Simulation summary

Task: estimate the HSE03 result for the (311) surface of L12 FePd3 in Pm-3m (3.5 Å film) (remark: doubtful: it includes the strain energy of another functional's geometry).
Answer: E_surf 1.63 J m-2